Br24Cl12Cs12Pb11Sn (C2/m) / HSEsol / theoretical density 4.86 g/cm^3 / energy above the convex hull of competing phases 8 meV/atom
K3GdI6 (P21/c) / r²SCAN+rVV10 / theoretical density 4.03 g/cm^3 / energy above the convex hull of competing phases 13 meV/atom / cohesive energy Ec 3.24 eV/atom
CrCu3Se4 (P-43m) / r2SCAN / theoretical density 5.29 g/cm^3 / energy above the convex hull of competing phases 45 meV/atom / cohesive energy Ec 3.54 eV/atom / density of states at the Fermi level 0.29 per eV per atom
Fe3InSn2 (P6/mmm) / r2SCAN / theoretical density 7.94 g/cm^3 / energy above the convex hull of competing phases 50 meV/atom / cohesive energy Ec 3.77 eV/atom / density of states at the Fermi level 0.40 per eV per atom
BrCl2Na3 (P-3m1) / r2SCAN / theoretical density 2.60 g/cm^3 / energy above the convex hull of competing phases 6 meV/atom / cohesive energy Ec 3.19 eV/atom
Ca2Pd2Sn (Fdd2) / r2SCAN / theoretical density 5.90 g/cm^3 / energy above the convex hull of competing phases -5 meV/atom / cohesive energy Ec 3.94 eV/atom / density of states at the Fermi level 0.20 per eV per atom
In4BiTe2 (I41/amd) / r²SCAN+rVV10 / theoretical density 6.77 g/cm^3 / energy above the convex hull of competing phases 124 meV/atom / cohesive energy Ec 2.73 eV/atom / density of states at the Fermi level 0.43 per eV per atom
Ge7Ru3 (Im-3m) / r2SCAN / theoretical density 8.24 g/cm^3 / energy above the convex hull of competing phases 87 meV/atom / cohesive energy Ec 4.75 eV/atom / density of states at the Fermi level 0.41 per eV per atom
Ba8O72SnTe7W16 (Cm) / r2SCAN / theoretical density 6.65 g/cm^3 / energy above the convex hull of competing phases 13 meV/atom / cohesive energy Ec 5.83 eV/atom
Ti11OsB24 (R-3m) / r2SCAN / theoretical density 5.30 g/cm^3 / energy above the convex hull of competing phases 55 meV/atom / cohesive energy Ec 6.77 eV/atom / density of states at the Fermi level 0.26 per eV per atom
Ge4ScTi (Amm2) / r2SCAN / theoretical density 6.17 g/cm^3 / energy above the convex hull of competing phases 36 meV/atom / cohesive energy Ec 4.53 eV/atom / density of states at the Fermi level 0.30 per eV per atom
AgAlHg2Se4 (I-4) / r²SCAN+rVV10 / theoretical density 6.66 g/cm^3 / energy above the convex hull of competing phases 22 meV/atom / cohesive energy Ec 2.86 eV/atom